Simulation summary

Crystal  System  Method  Remark  ²⁹Si HFC A_xx (principal value of smallest magnitude) [MHz]  Middle principal silicon-29 HFC value by magnitude [MHz]  Largest-magnitude principal value of the ²⁹Si hyperfine tensor [MHz]
c-Si  Cr–Au complex (Cr_{i}–Au_{Si}), charge +1, spin 1, about C3v symmetry, nucleus: Si with 4 Si at 2.34 to 2.35 Å, 4.82 Å from the atom with the most spin, mean of 3 alike  HSE06  may be spin-contaminated; the isotropic part lacks core polarization  -4.05  -7.98  -8.11